* Pd6ScSb [P4/mmm], Ga-for-Sb substitution, 1 out of 4: HSE density of states within about 0.4 eV of the Fermi energy 0.260 states/eV per atom
* Cd2NaKSb2 [P-3m1], Ba-for-K substitution, 1 out of 4: GGA-PBEsol density of states within about 0.4 eV of the Fermi energy 0.158 states/eV per atom
* Ni2ZrGe3 [I4/mmm], As-for-Ge substitution (5-fold site), 1 out of 12: DFT-LDA density of states within about 0.4 eV of the Fermi energy 0.398 states/eV per atom
* Al5Mo [P6322], Mn-for-Mo substitution, 12.5% Mn-doped: HSE density of states within about 0.4 eV of the Fermi energy 0.173 states/eV per atom